First-principles data

[rev-vdW-DF2] bare Al(111), ordered monolayer of the alkyne C14H26 (R-C≡CH → RCC* + ½ H2, R = dodecyl), 4.84 molecules per nm², 1 per cell (remark: this kind of calculation missed its lab check; such tilts were far too large): tilt angle of the tails relative to the surface normal = 36 degrees
[r²SCAN] platinum dialuminide (PtAl₂) (No. 225), CaF2 structure, [111] tensile test at a constant negative hydrostatic pressure of magnitude 2 GPa, other stresses relaxed, stress and strain zeroed at that pressure (remark: not checked against measurements; approximate; only a few wavevectors were tested): true stress at the onset of the first instability (soft phonon mode) = 14.5 GPa, relative elongation ΔL/L0 at the first loss of stability = 17.2 %
[r2SCAN molecular dynamics] (100) face of Si₀.₅Ge₀.₅, 2×1 reconstructed and covered with one hydrogen per dimer atom, after gaining 4.9 HF units per square nanometer, recoil ejection of H from the surface, T = 0 K, cell area A = 1.22 nm², E_recoil = 3.967 eV, outward and ⊥ surface, H bound to 1 surface Ge, height −0.91 Å relative to the topmost atom, single trajectory: magnetisation integrated within the H's atomic spheres at t = 2 fs = 0.00 Bohr magnetons, magnetisation integrated within the H's atomic spheres at t = 4.31 fs = 0.00 Bohr magnetons, magnetisation integrated within the H's atomic spheres at t = 7.27 fs = 0.26 Bohr magnetons, magnetisation integrated within the H's atomic spheres at t = 11.77 fs = 0.34 Bohr magnetons, magnetisation integrated within the H's atomic spheres at t = 17.25 fs = 0.37 Bohr magnetons
[RPBE//rev-vdW-DF2] adlayer of RuCp on Al/Ru-terminated RuAl(110), in-plane cell area 1.77 nm² (remark: not checked against measurements; at best metastable in rev-vdW-DF2; a forced packing, past saturation): E_f per adsorbate at 4.5 nm⁻² (average, referenced to Ru(s), CH₄(g) and H₂(g)) = 7.41 eV
[r2SCAN+rVV10] tetragonal P4mm PbTiO₃(001) slab between two Co-terminated CoAl(001) contacts held at the same potential, 16 cation planes thick, ending in TiO2 below and PbO above, CsCl-type CoAl strained to fit the film, abrupt single-domain model, at the bottom electrode (remark: this method missed its lab check; carriers spilled into the film in r2SCAN+rVV10, so barriers and fields reflect a pinned band edge, not the interface; sensitive to spin; includes any change in the interface's bonding): change in electron barrier height on polarisation reversal (pointing away from the electrode minus towards it) = 1.22 eV, effective screening length λ = 0.073 Å
[r²SCAN] germanium (Ge), N_Ge-Al_Ge complex, ground-state configuration in each charge state: V_rel (q = 0) = -25.7 Å3, formation energy sensitivity to equibiaxial tensile strain in the (001) plane for the defect with charge 0, ∂E_form/∂ε = 150 meV/%, strain sensitivity of the defect formation energy under [110] uniaxial tensile stress, signed minimum over orientations (q = 0) = 69 meV/%, maximum ∂E_form/∂ε over orientations, uniaxial tension along [110] with lateral relaxation, charge state 0 = 78 meV/%
[r2SCAN on HSE06 geometries] sapphire (alumina), Si_Al-Ca_Al complex, charge +2, spin 1, about C1 symmetry, nucleus: Al with 6 O at 1.80 to 2.20 Å, 2.2 Å from the atom with the most spin: aluminum-27 nuclear quadrupole coupling eQV_zz/h = -6.71 MHz, ∫(ρ↑ − ρ↓) dV over the atom's Voronoi cell = -0.005 electrons
[RPBE//r2SCAN+rVV10] bulk LiF (Fm-3m), etch reaction LiF(s) + 2 CH3CN(g) → LiF(CH3CN)2(g) (remark: only r2SCAN+rVV10 has a lab check's verdict): energy of the overall reaction per atom removed = 1.10 eV
[TASK on r2SCAN geometries] AlP (F-43m) with Ge on 1.56% of the Al sites (3.8×10²⁰ cm⁻³), periodic array of neutral dopants, at the undoped r2SCAN lattice, no spin-orbit coupling (remark: the same calculation in HSE06 missed its lab check; dopant states pin the Fermi level, so the carrier count is an estimate): Fermi level with the valence band maximum set to zero = 2.573 eV
[r2SCAN+rVV10] antipolar orthorhombic (Pbca) ZrO₂ co-doped with 3.12 cat.% Sr and 6.25 cat.% Ta, zero pressure, one Zr₂₉Ta₂SrO₆₄ SQS: effective coordination number of Ta = 6.7, mean bond distance of Ta to its bonded neighbours = 2.050 Å, effective coordination number of Zr = 6.8, mean bond distance of Zr to its bonded neighbours = 2.149 Å, effective coordination number of Sr = 6.9, mean bond distance of Sr to its bonded neighbours = 2.392 Å
[optB88-vdW//rev-vdW-DF2] loss of one F atom from adsorbed RuOF₄ to the Ru(0001) surface, leaving RuOF₃* and F*, at a fluorine precoverage of 11.8 atoms per nm², in-plane cell area 1.02 nm² (remark: the same calculation in rev-vdW-DF2 missed its lab check on clean surfaces' barriers; it binds differently on the clean surface): transition-state destabilization relative to the clean surface, both energies referenced to the gas (positive = less stable) = 5.21 eV
[rev-vdW-DF2] bare Ta(110), ordered monolayer of the amine C12H27N (R-NH2 → RNH2*, R = dodecyl), 3.72 molecules per nm², 2 per cell (remark: this kind of calculation missed its lab check): monolayer thickness (top atom of the uncoated surface to top atom of the molecules, excluding H) = 12.3 Å
[RPBE//rev-vdW-DF2] O₂(ads) → 2 O(ads) on the Ir(211) surface with a preadsorbed MeCp coverage of 1.6 nm⁻², in-plane cell area 1.82 nm² (remark: no saddle was found on the path): proposed-path peak energy vs. separately adsorbed products = 2.54 eV
[r2SCAN+rVV10] α-cristobalite SiO2(101) with 4.9 single silanols per nm², band of the Si-O stretch of OH bonded to Si (mixed with the motion of the slab's own bonds; bend of OH bonded to Si; 2 modes per cell) at the reacting site before the step O-SiMe3* + InMe3 → O-InMe2* + SiMe4 (earlier: SiMe3(NMe2) binds at O-H and loses NMe2 as HNMe2), 1.6 nm² cell (remark: such values missed their lab check in r2SCAN+rVV10): harmonic wavenumber of the lowest mode in the band = 952 cm^-1, maximum harmonic wavenumber among the band's modes = 979 cm^-1
[rev-vdW-DF2] Rh(hfac)(CO)₂* → Rh(CF₃C(O)CC(CF₃)O)(CO)₂* + H* on Rh(111) at 7.6 O per nm² precoverage, 1.57 nm² cell, hfac: hexafluoroacetylacetonate (remark: this method missed its lab check on clean surfaces' barriers; the layer rearranges into a higher form than its reference, and a lower one may exist; the layer has a lower arrangement that the search missed; the barrier may be too high, as the path starts above the reactants' lowest state; the surface itself rearranges; the search may have missed a lower arrangement of the layer): activation energy (Ea) relative to the adsorbed reactant state = 2.51 eV
[RPBE//rev-vdW-DF2] CH₃CH(CH₃)NH adsorbed on the (010) surface of NiSi with mixed Ni/Si termination (lattice parameters b < a < c) (remark: the same calculation in rev-vdW-DF2 missed its lab check): ΔEf (vs. CH₄(g), NH₃(g), H₂(g)) = 2.10 eV
[HSE06 on r2SCAN+rVV10 geometries] vacancy-compensated Sr-doped Hf₀.₅Zr₀.₅O₂ (monoclinic, P21/c) with 6.25% Sr on cation sites and 3.12% vacancies on O sites, epitaxially strained to the (001) plane of the polar phase at -2% biaxial strain, in its own lowest-energy orientation, single Hf₁₅Zr₁₅Sr₂O₆₂ SQS (remark: not checked against measurements): ΔE vs. polar Pca21 film = -25.8 meV per formula unit
[HSE] h-boron nitride (No. 194), Mg_B-C_N complex, at the measured lattice, charge +1, spin 1/2, about Cs symmetry, nucleus: N with 3 B at 1.44 to 1.45 Å, 2.45 Å from the atom with the most spin, mean of 2 alike, the higher in isotropic coupling's size of 2 such: ¹⁴N isotropic hyperfine coupling constant = 6.08 MHz, nitrogen-14 anisotropic hyperfine parameter (A∥ − a)/2 = 1.94 MHz, CQ(¹⁴N) = 0.22 MHz, η = 0.74, ∫(ρ↑ − ρ↓) dV over the atom's Voronoi cell = 0.031 electrons, Ns↑ − Ns↓ in the atom's PAW sphere = 0.003 electrons
[DD-r2SCAN] zircon-type hafnium silicate, Sb_Hf defect, net magnetization 1 μB (q = -2), 0 μB (q = -3) (remark: one charge is never the lowest (negative U); a lower electronic state was found; such values missed their lab check): relaxation energy in charge state -2, from the equilibrium geometry of charge state -3 = 2.90 eV, relaxation energy in charge state -3, from the equilibrium geometry of charge state -2 = 1.61 eV
[DD-PBE0 on HSE06 geometries] aluminum nitride (AlN), Zr_Al-B_Al complex, charge -1, spin 1, about Cs symmetry, nucleus: Al with 4 N at 1.90 to 1.91 Å, 2.97 Å from the atom with the most spin, mean of 2 alike (remark: sensitive to the k-mesh; the isotropic part lacks core polarization): a_iso(²⁷Al) = 10.1 MHz, b(²⁷Al) = (A∥ − A_iso)/2 = 3.68 MHz
[PBEsol ΔSCF on HSE06 geometries] Si₃N₄ on polar Al₀.₂₅Ga₀.₇₅N surfaces, Si atom (bonded to 3 N at 1.72 to 1.82 Å; 1.7 Å from the defect's centre; 0.8 Å into the amorphous Si3N4 from the interface at the N face (000-1) of Al0.25Ga0.75N) at an N vacancy (charge +1; 0.8 Å into the Al0.25Ga0.75N from the interface at the N face (000-1) of Al0.25Ga0.75N) in a stack (remark: atoms' shifts narrowly missed their lab check; one small model of the interface; the frozen core made Si's shifts 12% too large in test molecules): Si 2p CLS vs. mean BE inside defect-free a-Si₃N₄ = 0.18 eV, initial-state term of the Si 2p XPS chemical shift, measured from the mean peak position within the amorphous Si₃N₄ layer of the model without the defect = 0.85 eV, Si 2p binding energy shift arising from final-state effects, relative to the average line inside the amorphous Si₃N₄ in the absence of the defect = -0.67 eV
[LAK on r2SCAN geometries] a-InGaZnO (In:Ga:Zn = 1:2:1), O atom (bonded to 1 In and 2 Ga; 3.64 Å from the defect) at interstitial H (charge +1; as a hydroxyl; nearest metals Ga at 2.4 Å, Ga at 2.8 Å, Ga at 2.8 Å, Zn at 2.8 Å and Ga at 2.9 Å) (remark: such values missed their lab check; a learned potential made the glass; includes a lasting rearrangement of the glass): C_Q(¹⁷O) = 4.59 MHz
[PBEsol on rescaled r2SCAN geometries] molybdenum disilicide (MoSi₂) (No. 139), unsupported (110) film with a thickness of 2.94 nm, made, slab of 13 atomic layers, ordered H adlayer (5.6 atoms/nm²) on the top surface, 300 K, transport along [1-1-1] (remark: not checked against measurements): G_ball/W (ΔEF = -0.2 eV) = 8.98 G₀/nm, G_ball/W (ΔEF = -0.1 eV) = 8.07 G₀/nm, G_ball/W (ΔEF = +0.1 eV) = 8.64 G₀/nm, G_ball/W (ΔEF = +0.2 eV) = 8.43 G₀/nm
[r2SCAN molecular dynamics] hydroxylated MgO(111), with 13.1 bridging OH per nm², recoil ejection of OH from the surface, kick along the outward normal to the group OH as a whole, which has 3 O-Mg bonds to the surface and whose O lies 0.96 Å below the highest atom, 0.91 nm² cell at 0 K (remark: not checked against measurements; the fragment may still share charge with the slab where its flight was stopped): estimated residual outward kinetic energy of OH after escape, for a recoil energy of 6.9 eV = 0.09 eV
[HSE06-D3//r2SCAN+rVV10] MoO₂Cl₂/GaAs(110)-(OH,H) with one OH on every top Ga and one H on every top As, coverage 0.74 per nm², reacted: split into MoO3Cl (with O from the surface, unbound) and Cl (on Ga), 1 Mo-Cl bond opened (remark: not checked against measurements; the surface is metastable, as it has a lower form; other products may be lower): reaction energy for chemisorption from the gas, with reaction at the surface (negative = exothermic) = -1.91 eV
[BEEF-vdW on rev-vdW-DF2 geometries] pristine Pd(111), ordered monolayer of the amine C4H11N (R-NH2 → RNH2*, R = butyl), 4.36 molecules/nm², 2 per cell (remark: not checked against measurements; r2SCAN+rVV10's magnetism here may be an artefact): average reaction energy per adsorbate (uncoated surface and gas as reference, negative = favourable) = -0.64 eV, φ (uncoated substrate) = 5.47 eV
[r2SCAN+rVV10] a single Sb adatom on TiN(111), with a full layer of O in the places of the next N (remark: an idealized termination): distance to the closest O atom at the energetically most favorable site = 2.05 Å, perpendicular height over the clean surface's highest atom, in the most favorable site = 1.71 Å, net Bader charge at the lowest-energy adsorption site = 1.31 e, abs(μ_spin) on the adatom (Hirshfeld, lowest site) = 0.77 Bohr magnetons
[TASK] an O vacancy with added NH near the interface of amorphous HfO2 on amorphous In2O3, 1.3 Å into the amorphous In2O3 from interface 1 (remark: one site in one model; the glass itself may hold the carrier; the passivant doesn't stay bonded at the defect; the defect moves or rebonds away from this site; an unsure charge correction; its depth differs with its charge; the same calculation in HSE06 missed its lab check): (+5/0) charge transition level above the VBM of amorphous In₂O₃ = 1.31 eV
[LAK on r2SCAN geometries] GaP (F-43m) with O on 6.25% of the P sites (1.5×10²¹ cm⁻³), periodic array of neutral dopants, at the undoped r2SCAN lattice, no spin-orbit coupling (remark: not checked against measurements): CBM-referenced L-valley energy of the dopant-free host = 0.234 eV, conduction valley offset ΔEΓ from the band edge (undoped host) = 0.657 eV
[RPBE//rev-vdW-DF2] surface step AlH(CH₃)₂Cl* + Cu* → AlH(CH₃)Cl* + Cu(CH₃)* on the Al/Cu-terminated (101) surface of θ-CuAl₂ (remark: a bond is so stretched that an adsorbate may be little more than its pieces; the saddle is only one stage's, and another may be higher; the barrier may be far too high, as the path may not begin at the reactant's lowest pose; DFT didn't follow the whole path): activation barrier with respect to the separately adsorbed reactants = 0.90 eV
[r2SCAN + T-matrix] rutile tin dioxide (No. 136), Sb_Sn defect, charge state +1 (remark: not checked against measurements; the defect's scattering is probably a little low; a charged defect's resonance can depend on the cell's size): frequency of the lowest phonon-scattering resonance, sharp or broad, determined from scattering phase shifts = 7.6 THz
[r²SCAN] molybdenum monocarbide (MoC) (No. 187), vacancy-assisted Si migration, Mo-substitutional, in a pair with V_Mo, rich limits at Δμi = 0 or zero vacancy formation energy, whichever is reached first, without other compounds (remark: this method missed its lab check; diffusion in real samples may be far faster): diffusion activation energy at the equilibrium vacancy concentration under Mo-rich conditions = 7.89 eV, diffusion activation energy at the equilibrium vacancy concentration under C-rich conditions = 7.46 eV